{"compound": "ZnZr₅ScSb", "space_group": "C2", "method": "r²SCAN+rVV10", "magnetic moment per atom [Bohr magnetons per atom]": 0.00}
{"compound": "Cs3Sc8Zr4O8N8", "space_group": "Cm", "method": "r²SCAN+rVV10", "magnetic moment per atom [Bohr magnetons per atom]": 0.00}
{"compound": "Al₂Cd₂O₅", "space_group": "Cc", "method": "r2SCAN meta-GGA", "magnetic moment per atom [Bohr magnetons per atom]": 0.00}
{"compound": "Cu₂Ti₃Li", "space_group": "P4/nmm", "method": "r²SCAN+rVV10", "magnetic moment per atom [Bohr magnetons per atom]": 0.00}
{"compound": "CaNaSb", "space_group": "F4̄3m", "method": "r2SCAN meta-GGA", "magnetic moment per atom [Bohr magnetons per atom]": 0.00}
{"compound": "CuLiO₂", "space_group": "Pnnm", "method": "r2SCAN meta-GGA", "magnetic moment per atom [Bohr magnetons per atom]": 0.00}
{"compound": "V₂La₂NaKO₈", "space_group": "P4mm", "method": "SCAN", "remark": "the magnetic order is undecided", "magnetic moment per atom [Bohr magnetons per atom]": 0.00}
{"compound": "Au₃Zr₆C₄", "space_group": "R3̄m", "method": "r2SCAN meta-GGA", "magnetic moment per atom [Bohr magnetons per atom]": 0.00}
{"compound": "NaHf3Zr6Al6C12Bi2", "space_group": "R-3m", "method": "r2SCAN meta-GGA", "magnetic moment per atom [Bohr magnetons per atom]": 0.00}
{"compound": "cadmium perrhenate", "space_group": "Pa3̄", "method": "HSE06 hybrid DFT", "magnetic moment per atom [Bohr magnetons per atom]": 0.00}
{"compound": "Bi4V2W2O17", "space_group": "P1", "method": "r²SCAN+U", "magnetic moment per atom [Bohr magnetons per atom]": 0.00}
{"compound": "CdSb₂O₆", "space_group": "P321", "method": "r²SCAN+rVV10", "magnetic moment per atom [Bohr magnetons per atom]": 0.00}